Calculated properties

BiAgBa (11-20) (space group P-6m2), 7.3 Å thick | r2SCAN meta-GGA | surface formation energy 0.65 J/m2
InRhRuHf (space group F-43m), Al on the In site, substituted fraction x = 1/8 | GGA-PBEsol | ΔE_sub -1.06 eV
HgTl2Se2 (space group Pbam) | HSE06 hybrid DFT | computed band gap 1.60 eV
Cd2SnO4 (space group Pbam), Li substituting for Cd, 1 in 8 | HSE06 hybrid DFT | computed widest gap in the density of states around E_F 1.563 eV | computed HOMO-LUMO gap 0.201 eV | net spin magnetic moment per cell 1 Bohr magnetons | highest spin moment of any atom 0.240 Bohr magnetons